Calculated properties

DD-PBE0 on HSE06 geometries gives a germanium–copper defect pair (Ge_Si–Cu_i) in alpha-quartz silicon(IV) oxide in P3_221 (charge 0, spin 1/2, about C1 symmetry) (remark: this charge is never the stable one) a total spin population on the Cu atoms of 0.29 electrons, a total spin population on the Ge atoms of 0.28 electrons, a total spin population on the O atoms of 0.42 electrons and a total spin population on the Si atoms of 0.01 electrons.